Computed values

| formula | case | method | remark | segregation energy from the sixth atomic layer to the fourth atomic layer (negative if favourable) [eV] |
|---|---|---|---|---|
| AlN(0001̄) under H coverage | neutral Y atom on Al's site, θ(H) = 3/4 of atop sites, 1.00 nm² surface cell | RPBE//r²SCAN+rVV10 | r2SCAN+rVV10 missed its lab check; includes a rearrangement of the surface | -0.30 |